Calculated properties

wurtzite Al0.67Sc0.33N with Hf on 8.33% of the cation sites and C on 8.33% of the anion sites (stress-free, one quasi-random Al28Sc16Hf4C4N44 cell) was studied in PBEsol, where its static dielectric constant perpendicular to c at fixed strain equals 10.93 and its low-frequency dielectric constant for E ∥ c, clamped cell equals 18.17.